First-principles data

ZrSiO4 in I41/amd, interstitial As
functional: r2SCAN
Bader charge on As for defect charge state q = +5: 2.84 e
Bader charge on As for defect charge state q = +1: 0.57 e
Bader charge on As for defect charge state q = -1: -0.48 e
Bader charge on As for defect charge state q = -3: -1.42 e